Calculated properties

Crystal & Symmetry & Case & lab value & Theory & Result \\
\hline
AuCd-type MoIr & - & no spin & - & r2SCAN meta-GGA & ρ 16.24 g/cm3; crystal binding energy relative to isolated atoms 6.70 eV per atom; density of states at the Fermi level 0.649 per eV per atom \\
orthorhombic Zr$_{2}$TiS$_{3}$Br$_{3}$ & Pmmn & - & - & r2SCAN+rVV10 & ρ 4.45 g/cm3; decomposition energy (negative if stable) 25 meV atom⁻¹; crystal binding energy relative to isolated atoms 5.08 eV per atom; density of states at the Fermi level 0.39 per eV per atom \\
orthorhombic Rb$_{3}$Cu$_{2}$ZnF$_{9}$ (rubidium copper zinc fluoride) & Cmcm & - & - & r2SCAN meta-GGA & ρ 4.93 g/cm3; decomposition energy (negative if stable) 19 meV atom⁻¹; crystal binding energy relative to isolated atoms 3.80 eV per atom \\
orthorhombic Hf-Nb-Tc compound Hf$_{2}$Nb$_{5}$Tc & Pmm2 & - & - & r2SCAN meta-GGA & ρ 10.41 g/cm3; decomposition energy (negative if stable) 34 meV atom⁻¹; crystal binding energy relative to isolated atoms 6.51 eV per atom; density of states at the Fermi level 1.06 per eV per atom \\
Pd4TeSe3 & R3m & - & - & rev-vdW-DF2 & ρ 7.86 g/cm3; decomposition energy (negative if stable) 120 meV atom⁻¹; density of states at the Fermi level 0.59 per eV per atom \\
monoclinic Ca$_{4}$MgAl$_{10}$C$_{10}$ (calcium magnesium aluminum carbide) & C2/m & - & - & r2SCANh & ρ 3.02 g/cm3; decomposition energy (negative if stable) 10 meV atom⁻¹ \\
orthorhombic MgZnGe$_{2}$As$_{4}$ & P222$_{1}$ & - & - & r2SCAN+rVV10 & ρ 4.63 g/cm3; decomposition energy (negative if stable) 343 meV atom⁻¹; crystal binding energy relative to isolated atoms 2.93 eV per atom; density of states at the Fermi level 0.14 per eV per atom \\
rhombohedral ThMgAsN & R-3m & - & - & r2SCAN meta-GGA & ρ 6.89 g/cm3; decomposition energy (negative if stable) 97 meV atom⁻¹; crystal binding energy relative to isolated atoms 5.22 eV per atom \\
SrV2O4 & P21/c & - & - & r2SCAN+U & ρ 5.32 g/cm3; decomposition energy (negative if stable) 10 meV atom⁻¹ \\
orthorhombic RhSbSe & Pbca & - & RhSbSe (pyrite-type derivative): density 8.56 g/cm³ (298 K, ordered, X-ray density) & r2SCAN meta-GGA & ρ 8.23 g/cm3; decomposition energy (negative if stable) -121 meV atom⁻¹; crystal binding energy relative to isolated atoms 4.14 eV per atom \\
monoclinic Zn$_{4}$Sn$_{3}$O$_{10}$ (zinc tin oxide) & C2/m & - & - & r2SCAN meta-GGA & ρ 6.23 g/cm3; decomposition energy (negative if stable) 61 meV atom⁻¹; crystal binding energy relative to isolated atoms 4.29 eV per atom \\
hexagonal Mg$_{2}$ZrAlB$_{8}$ (magnesium zirconium aluminum boride) & P6/mmm & - & - & r2SCAN meta-GGA & ρ 3.69 g/cm3; decomposition energy (negative if stable) 26 meV atom⁻¹; crystal binding energy relative to isolated atoms 5.56 eV per atom; density of states at the Fermi level 0.13 per eV per atom \\
SiSe2 & I-42d & - & SiSe2 (phase not stated): density 3.665 g/cm³, cohesive energy 3.61 eV per atom (heats of formation) & r2SCAN meta-GGA & ρ 3.89 g/cm3; decomposition energy (negative if stable) 17 meV atom⁻¹; crystal binding energy relative to isolated atoms 3.75 eV per atom \\
trigonal NaYZn$_{2}$Te$_{4}$ (sodium yttrium zinc telluride) & P-3m1 & - & - & r2SCAN+rVV10 & ρ 5.22 g/cm3; decomposition energy (negative if stable) 60 meV atom⁻¹; crystal binding energy relative to isolated atoms 3.35 eV per atom \\
CaRhAl4 & Pmma & - & - & r2SCAN meta-GGA & ρ 3.78 g/cm3; decomposition energy (negative if stable) 28 meV atom⁻¹; crystal binding energy relative to isolated atoms 4.29 eV per atom; density of states at the Fermi level 0.24 per eV per atom \\
tetragonal Cu$_{2}$WO$_{4}$ (copper tungsten oxide) & I4$_{1}$/a & - & - & r2SCAN+U & ρ 4.63 g/cm3; decomposition energy (negative if stable) 174 meV atom⁻¹ \\
hexagonal Li$_{5}$Ge$_{3}$ (lithium germanide) & P6$_{3}$/mcm & - & - & r2SCAN meta-GGA & ρ 3.18 g/cm3; decomposition energy (negative if stable) 123 meV atom⁻¹; crystal binding energy relative to isolated atoms 2.68 eV per atom; density of states at the Fermi level 0.32 per eV per atom \\
monoclinic Ta$_{3}$W$_{4}$GeSi$_{13}$ & C2 & - & - & r2SCAN+rVV10 & ρ 9.80 g/cm3; decomposition energy (negative if stable) 65 meV atom⁻¹; crystal binding energy relative to isolated atoms 6.29 eV per atom; density of states at the Fermi level 0.18 per eV per atom \\
monoclinic Y$_{3}$ON & C2/m & - & - & r2SCAN meta-GGA & ρ 5.50 g/cm3; decomposition energy (negative if stable) 99 meV atom⁻¹; crystal binding energy relative to isolated atoms 5.99 eV per atom; density of states at the Fermi level 0.42 per eV per atom \\
cubic Cu-Ga compound CuGa$_{2}$ & Fm-3m & - & - & r2SCAN meta-GGA & ρ 7.09 g/cm3; decomposition energy (negative if stable) -19 meV atom⁻¹; crystal binding energy relative to isolated atoms 3.29 eV per atom; density of states at the Fermi level 0.29 per eV per atom \\
tetragonal KBa$_{4}$Be$_{4}$V$_{2}$O$_{6}$(BO$_{3}$)$_{4}$ICl$_{2}$ & P4$_{2}$nm & - & - & DFT (PBEsol) & ρ 3.97 g/cm3 \\
cubic Ca-Sn compound CaSn$_{3}$ & Pm-3m & - & density 6.01 g/cm³ (273 K) & r2SCAN meta-GGA & ρ 6.18 g/cm3; decomposition energy (negative if stable) 53 meV atom⁻¹; crystal binding energy relative to isolated atoms 3.32 eV per atom; density of states at the Fermi level 0.24 per eV per atom \\
trigonal TaWC (tantalum tungsten carbide) & P3m1 & - & - & r2SCAN meta-GGA & ρ 15.93 g/cm3; decomposition energy (negative if stable) 98 meV atom⁻¹; crystal binding energy relative to isolated atoms 8.21 eV per atom; density of states at the Fermi level 0.32 per eV per atom \\
rhombohedral BiVO$_{4}$ (bismuth vanadium tetraoxide) & R3m & - & BiVO4 (pucherite, Pbcn): density 6.57 g/cm³ & r2SCAN meta-GGA & ρ 5.81 g/cm3; decomposition energy (negative if stable) 127 meV atom⁻¹; crystal binding energy relative to isolated atoms 5.04 eV per atom \\
orthorhombic K$_{5}$Te (potassium telluride) & Pmmn & - & - & r2SCAN meta-GGA & ρ 1.41 g/cm3; decomposition energy (negative if stable) 98 meV atom⁻¹; crystal binding energy relative to isolated atoms 1.60 eV per atom; density of states at the Fermi level 0.47 per eV per atom \\
hexagonal NbS$_{2}$ (niobium(IV) sulfide) & P6$_{3}$/mmc & - & NbS2 (phase not stated): cohesive energy 5.68 eV per atom; NbS2 (rhombohedral, R3m): density 4.4 g/cm³ (298 K) & r2SCAN+rVV10 & ρ 4.49 g/cm3; crystal binding energy relative to isolated atoms 5.49 eV per atom; density of states at the Fermi level 0.481 per eV per atom \\
cubic Bi$_{3}$Re$_{3}$O$_{11}$ (bismuth rhenium oxide) & Pn-3 & - & - & r2SCAN meta-GGA & ρ 10.95 g/cm3; decomposition energy (negative if stable) 20 meV atom⁻¹; crystal binding energy relative to isolated atoms 5.09 eV per atom; density of states at the Fermi level 0.08 per eV per atom \\
orthorhombic Sc$_{6}$SbS$_{4}$ & Cmcm & - & - & r2SCAN meta-GGA & ρ 4.05 g/cm3; decomposition energy (negative if stable) 20 meV atom⁻¹; crystal binding energy relative to isolated atoms 5.27 eV per atom; density of states at the Fermi level 0.65 per eV per atom \\
TiBeC & P63/mmc & - & - & r2SCAN meta-GGA & ρ 4.42 g/cm3; decomposition energy (negative if stable) 57 meV atom⁻¹; crystal binding energy relative to isolated atoms 5.99 eV per atom; density of states at the Fermi level 0.15 per eV per atom \\
Ta4Pt5Ga4 & P-43m & - & - & r2SCAN meta-GGA & ρ 14.31 g/cm3; crystal binding energy relative to isolated atoms 6.04 eV per atom; density of states at the Fermi level 0.287 per eV per atom \\
tetragonal K$_{6}$Ca$_{4}$Mn$_{10}$Sn$_{3}$Sb$_{7}$ & P4mm & - & - & r2SCAN meta-GGA & ρ 4.31 g/cm3; decomposition energy (negative if stable) 28 meV atom⁻¹; crystal binding energy relative to isolated atoms 3.00 eV per atom; density of states at the Fermi level 0.23 per eV per atom \\
tetragonal ThOSe (thorium oxide selenide) & P4/nmm & - & density 9.61 g/cm³ (PbFCl type, directly measured density) & r2SCAN+rVV10 & ρ 9.52 g/cm3; decomposition energy (negative if stable) -109 meV atom⁻¹; crystal binding energy relative to isolated atoms 7.24 eV per atom \\